Calculated properties

Calculations on orthorhombic Sn2F3Cl (Cmcm) with HSE06 yield a calculated band gap E_g of 3.9 eV.
Calculations on triclinic PSe2S3F (P1) with GW (G0W0@r2SCAN) yield a calculated direct gap E_g,dir of 2.448 eV.
With r2SCAN, we obtain for YGa6AlN8 (P-42m) an average electron effective mass of 0.21 m_0.
Calculations on trigonal AlSiO3 (P-31m) with MACE-MPA-0+D3(BJ) (machine-learned potential) yield an elastic stiffness c44 of 34.27 GPa, a highest phonon frequency at q = 0 for the cell used in the calculation of 778.0 cm^-1, an isotropic Poisson ratio (VRH) of 0.289, a longitudinal wave velocity of the polycrystalline aggregate of 8.787 km/s, a shear sound speed (polycrystalline) of 4.790 km/s and a θ_D^el of 708.3 K.